DFT results

## Co2CaSi2, (100) slab, around 10 Å in thickness
PBEsol results
density of states within about 0.2 eV of the Fermi energy: 0.666 states/eV per atom

## (100) AlGa2Mn3 surface (space group No. 65), slab thickness = 5.7 Å
HSE06 results
density of states within about 0.2 eV of the Fermi energy: 0.288 states/eV per atom
DOS spin polarization near EF: -4.15 %
largest single-site spin moment (m_max): 4.181 Bohr magnetons

## CoFe2Mn, (11-20) slab, ≈7 Å thick, Mn → Ni substitution at the outermost Mn sites
PBEsol results
remark: doubtful
density of states within about 0.2 eV of the Fermi energy: 1.258 states/eV per atom
DOS spin polarization near EF: -10.94 %
largest single-site spin moment (m_max): 2.713 Bohr magnetons

## (100) VTiC surface (space group No. 119), slab thickness = 8.2 Å
r2SCAN results
density of states within about 0.2 eV of the Fermi energy: 0.646 states/eV per atom

## (110) Fe4VTi3 surface (space group No. 123), slab thickness = 4.1 Å
PBEsol results
density of states within about 0.2 eV of the Fermi energy: 1.157 states/eV per atom
DOS spin polarization near EF: -21.35 %

## ScAuSi (space group P-6m2)
PBEsol results
density of states within about 0.2 eV of the Fermi energy: 0.376 states/eV per atom

## (11-20) PtNbGe surface (space group No. 187), slab thickness = 8.6 Å
MS-PBEl results
density of states within about 0.2 eV of the Fermi energy: 0.528 states/eV per atom

## Sn2RuLa6 (space group No. 189)
vdW-DF2 results
density of states within about 0.2 eV of the Fermi energy: 1.277 states/eV per atom